PBEsol+DMFT gives Fe3PtNi4 (C2/m) (-4.5% biaxial strain in the (010) plane) a largest persistent d-electron local moment in the paramagnet of 2.275 μ_B and a maximum instantaneous local moment of a d shell of 2.600 μ_B.